| Crystal | Space group | Case | Theory | Remark | Result |
|---|---|---|---|---|---|
| Cs2Pt3S4 | Fmmm | Te substituting for S, 1 in 16 | HISS | - | calculated maximum gap around the Fermi energy 3.031 eV; calculated electronic gap between occupied and empty levels 3.031 eV |
| MoNi2Al | P4/mmm | (110) surface, 5.7 Å film | WC | - | density of states within about 0.2 eV of the Fermi energy 0.814 states/eV per atom |
| La2AsSe | P4/mmm | (110) surface, 12.1 Å film | r2SCAN meta-GGA | - | surface energy per unit area 0.6 J/m² |
| anticotunnite lithia | - | point defect Si$_{Li}$ (4-fold site), on 1 of 32 sublattice sites | SCAN+rVV10 | - | net spin magnetisation per cell 1 μB; max. atomic spin moment m$_{s}$ 0.176 μB |
| Cd$_{5}$STe$_{3}$Se | No. 6 | - | PET-OMat-S (machine-learned potential) | - | enthalpy of formation -0.5 eV atom⁻¹ |
| CaCs$_{2}$Se$_{2}$ | No. 72 | - | DFT (PBEsol) | - | electron effective mass 0.30 m₀ |
| Ta4W | I4/m | (100) surface, 10.9 Å film | r2SCAN meta-GGA | - | surface energy per unit area 3.1 J/m² |
| Rh$_{2}$Cr | No. 194 | (0001) surface plane, 6.4-Å-thick slab | HSE06 hybrid DFT | - | density of states within about 0.2 eV of the Fermi energy 0.519 states/eV per atom |
| 3R-silver indium oxide | - | point defect Rh$_{Ag}$, on 1 of 7 sublattice sites | r2SCAN meta-GGA | - | substitutional energy 1.5 eV |
| Ba$_{2}$SiTeS$_{3}$ | No. 9 | - | DFT-LDA | - | electron effective mass 0.98 m₀ |
| Cu$_{2}$Zr$_{2}$P$_{3}$ | No. 2 | neutral point defect P$_{i}$, 28 atoms per supercell | MS-PBEl | - | density of states within about 0.4 eV of the Fermi energy 0.335 states/eV per atom |
| BiRhS$_{2}$ | No. 166 | point defect O$_{S}$, on 1 of 14 sublattice sites | DFT (PBEsol) | - | density of states within about 0.4 eV of the Fermi energy 0.259 states/eV per atom |
| ScSbS | P4/nmm | - | r2SCAN meta-GGA | doubtful | density of states within about 0.4 eV of the Fermi energy 0.060 states/eV per atom |
| AuSr$_{8}$N$_{4}$ | No. 166 | - | r2SCAN meta-GGA | - | cell length a 7.718 Å; cell parameter along the c axis 21.64 Å |
| SnInAuZr | No. 47 | neutral point defect Zr$_{Au}$, vs. pure elements, 32 atoms/cell | MACE-MPA-0 (machine-learned potential) | - | E$_{f}$ 0.6 eV |
| HfMnIr2 | Fm-3m | (110) surface, 4.4 Å film | HSE06 hybrid DFT | - | net magnetization 1.2 μ_B/atom |
| Al$_{3}$Cu$_{2}$NiHf$_{2}$Sc | No. 38 | neutral point defect Al$_{Ni}$, vs. pure elements, 36 atoms/cell | r2SCAN meta-GGA | - | E$_{f}$ 1.5 eV |
| delta′-strontium metasilicate | - | point defect Se$_{O}$ (site 3 of 6), on 1 of 24 sublattice sites | r2SCAN meta-GGA | - | substitutional energy 5.2 eV |
| Ni$_{3}$PtCoFe$_{3}$ | No. 99 | point defect Li$_{Ni}$ (next to 4 Fe, 4 Ni and 4 Pt), on 1 of 12 sublattice sites | DFT (PBEsol) | - | density of states within about 0.4 eV of the Fermi energy 0.967 states/eV per atom; spin polarization ratio near the Fermi energy -30.17 %; net spin magnetisation per cell 45.92 μB; max. atomic spin moment m$_{s}$ 2.683 μB |
| Al$_{5}$W | No. 182 | point defect Sn$_{Al}$ (site 1 of 3), on 1 of 30 sublattice sites | r2SCAN meta-GGA | - | density of states within about 0.4 eV of the Fermi energy 0.204 states/eV per atom |
| W2Cr | Cmcm | (001) surface, 8.7 Å film | MS-PBEl | - | calculated band gap 0.0 eV |
| BiNiF$_{5}$ | No. 15 | point defect Fe$_{Ni}$, on 1 of 4 sublattice sites | HISS | not the ground state | calculated electronic gap between occupied and empty levels 4.501 eV; net spin magnetisation per cell 10 μB; max. atomic spin moment m$_{s}$ 3.587 μB |
| AgCeSi$_{2}$ | No. 63 | - | vdW-DF2 | doubtful: it includes the strain energy of another functional's geometry | enthalpy of formation -0.2 eV atom⁻¹ |
| CrTa$_{5}$ | No. 65 | - | BEEF-vdW | - | density of states within about 0.2 eV of the Fermi energy 1.193 states/eV per atom |
| W2Mo2S5Te3 | P3m1 | neutral S-on-Te antisite (site 2 of 3), 48-atom cell, from the pure elements | PET-OMat-S (machine-learned potential) | doubtful: it includes the strain energy of another functional's geometry | E$_{f}$ -1.3 eV |
| AlAg$_{2}$Te$_{3}$ | No. 9 | point defect Sb$_{Te}$ (site 3 of 3), on 1 of 18 sublattice sites | HSE06 hybrid DFT | doubtful: it includes the strain energy of another functional's geometry | substitutional energy -0.1 eV |
| Al$_{2}$Sc$_{6}$O | No. 225 | - | r2SCAN meta-GGA | - | calculated band gap 0.0 eV |
| BiSrO$_{2}$Br | No. 11 | (0 1 0) surface plane, 6.4-Å-thick slab | HSE06 hybrid DFT | doubtful: the cell's symmetry or starting geometry may have kept it from a lower structure | calculated minimum direct band gap 4.260 eV |
| Ag$_{2}$KRbTe$_{2}$ | No. 164 | point defect Mn$_{Ag}$, on 1 of 8 sublattice sites | r2SCAN+rVV10 | doubtful: the moment doesn't fit the electron count, so bands are partly filled on this k-mesh | net spin magnetisation per cell 4.217 μB; max. atomic spin moment m$_{s}$ 4.014 μB |
| Ag$_{3}$Y$_{2}$LaMg$_{3}$ | No. 38 | - | PET-OMat-S (machine-learned potential) | - | average volume per atom 25 A^3/atom |
| Ti$_{2}$HfSi$_{2}$ | No. 127 | neutral point defect C$_{i}$, 30 atoms per supercell | HLE17 | - | density of states within about 0.4 eV of the Fermi energy 0.714 states/eV per atom |
| Ti$_{8}$Si$_{4}$CdSb$_{11}$ | No. 44 | - | TM | - | density of states within about 0.4 eV of the Fermi energy 0.470 states/eV per atom |